First-principles data

At the DFT-HSE06 level, spinel Y₂CdS₄ shows a net magnetic moment of 0.00 μB per atom.
At the DFT-r2SCAN level, tetragonal Y₇RhPd₄₀Sn₈ (#139) shows a net magnetic moment of 0.00 μB per atom.
According to DFT-r2SCAN, rhombohedral Ba₂Ni₂Zn (#166) (remark: the magnetic order is undecided) has a net magnetic moment of 0.19 μB per atom.
According to DFT-r2SCAN, monoclinic Sr₂Al₂SiO₇ (#4) has a net magnetic moment of 0.00 μB per atom.
At the DFT-r2SCAN level, sulvanite-type Cu₃VTe₄ shows a net magnetic moment of 0.00 μB per atom.
At the DFT-r2SCAN level, eta-carbide-type Zr₃Zn₃O shows a net magnetic moment of 0.05 μB per atom.
According to DFT-r2SCAN, cubic Fe₂VGa (#225) has a net magnetic moment of 0.00 μB per atom.
According to DFT-r2SCAN, tetragonal HfPt₂Zn₄ (#139) has a net magnetic moment of 0.00 μB per atom.
At the DFT-HSE06 level, orthorhombic BaZr₂O₅ (#62) shows a net magnetic moment of 0.00 μB per atom.
At the DFT-r2SCAN level, orthorhombic AcSn₅ (#71) shows a net magnetic moment of 0.00 μB per atom.
According to DFT-r2SCAN, cubic ErAgPb (#216) (remark: 4f moments left out) has a net magnetic moment of 0.00 μB per atom.
At the DFT-r2SCAN level, orthorhombic Cs₂ZrAs₂O₈ (#62) shows a net magnetic moment of 0.00 μB per atom.
At the r2SCAN+rVV10 level, tetragonal MgAs₂ (#98) shows a net magnetic moment of 0.00 μB per atom.
According to r2SCAN+rVV10, skutterudite IrSb₃ has a net magnetic moment of 0.00 μB per atom.
According to DFT-r2SCAN, NaGdGa4 (P-6m2) has a net magnetic moment of 0.00 μB per atom.
At the r2SCAN+rVV10 level, trigonal Hf₂Zr₂O (#164) shows a net magnetic moment of 0.00 μB per atom.